Formula  Space group  Case  lab value  Method  Remark  Result
Bi2Si2O7(110)  C2/m  t_film = 16.7 Å  -  r2SCAN+D3(BJ)-ATM  -  specific surface energy 0.74 J/m^2
Sc2Ni3Zn  P63/mmc  -  -  r2SCAN  -  enthalpy of formation -0.49 eV/atom
Zr2TiNbN4  P4mm  -  -  PBEsol  -  average volume per atom 10.9 A^3/atom
Zr2CoGa3  -  (10-10) slab, approximately 9 Å thick, indexed in the unit cell of the ordered structure  -  r2SCAN  -  calculated electronic band gap 0.00 eV
Ni2SnSb  P-6m2  (11-20) surface, 3.9 Å film  -  PBEsol  -  specific surface energy 1.14 J/m^2
CsNaPH(11-20)  P3m1  t_film = 20.3 Å  -  r2SCAN  -  calculated electronic band gap 1.22 eV
BaSr2CaTe4  P2/m  Te-site Sb (next to 1 Ba, 2 Ca and 3 Sr), substituted fraction x = 1/16  -  HSE06  -  unit-cell parameter a 8.259 Å; lattice parameter b 4.756 Å; lattice parameter c 8.194 Å; average distance from the impurity site to the 6 nearest atoms 3.382 Å; ΔV_atom/V_atom 0.203 %
MoSeTe  Pnnm  2D slab, 3L  -  HSE06+D3  -  calculated direct gap E_g,dir 1.530 eV
ZrNi2Si2  I4/mmm  Ni-site Mn, substituted fraction x = 1/10  -  r2SCAN  -  substitutional energy 1.11 eV
HfZrAg  I4mm  (110) surface, 4.5 Å film  -  PBEsol  -  electron work function 3.89 eV
SnGe  P-4m2  -  -  r2SCAN  -  density of states within about 0.4 eV of the Fermi energy 0.097 states/eV per atom
TiCr2  Fd-3m  Sb substituting for Ti, 12.5% Sb  -  r2SCAN+SOC  -  density of states within about 0.4 eV of the Fermi energy 0.601 states/eV per atom
Co4Cu  I4/mmm  neutral missing Cu atom, Cu-rich case, periodic cell with 25 atoms  -  PBEsol  -  defect formation enthalpy ΔH_f 1.62 eV
Mg3RhPd2Ga3  P-62m  neutral missing Mg atom, supercell size: 27 atoms, reference: pure elements  -  PET-OMAD-S (machine-learned potential)  doubtful: it relaxed to a cell whose proportions differ from the given one's by over 8%  defect formation enthalpy ΔH_f 1.81 eV
Au  Fm-3m  -  a = 4.07 Å (face-centered cubic, 293 K, printed as angstrom, possibly old kX scale), density = 19.3 g/cm³ (fc cubic, 293 K)  PBEsol  -  unit-cell parameter a 4.082 Å; mass density 19.24 g/cc; mean nearest-neighbor separation 2.886 Å; minimum interatomic distance 2.886 Å
CrMoF6  R-3  -  -  PBEsol+DMFT  -  maximum dynamically screened moment of a d shell in the paramagnetic state 2.933 μ_B; maximum instantaneous local moment of a d shell 3.007 μ_B